Relaxed structures from a DFT study of a free-standing 0.7 nm thick (110) film of Nb (Im-3m); 3 atomic layers, with 6.4 H atoms/nm² adsorbed in an ordered layer on the top face

They can include metastable forms, forms that only their symmetry keeps from distorting, and reference structures, such as a clean host or a free molecule. Many lattices were held, and may come from another functional.

A film (1 H and 6 Nb atoms), relaxed in PBEsol:
7
Lattice="1.9167 2.7107 0 -3.8334 2.7106 0 0 0 19.7" pbc="T T F"
Nb -3.803 2.701 7.433
Nb -0.946 2.713 7.455
Nb -1.896 1.352 9.676
Nb -2.846 4.057 9.655
Nb -0.921 2.696 11.907
Nb -3.792 2.693 11.963
H 0.505 1.688 12.995

A film (1 H and 6 Nb atoms), relaxed in r2SCAN:
7
Lattice="1.9167 2.7107 0 -3.8334 2.7106 0 0 0 19.7" pbc="T T F"
Nb -3.798 2.697 7.365
Nb -0.947 2.714 7.397
Nb -2.846 4.057 9.64
Nb -1.895 1.352 9.662
Nb -0.913 2.69 11.939
Nb -3.802 2.7 12.01
H 0.502 1.69 13.072
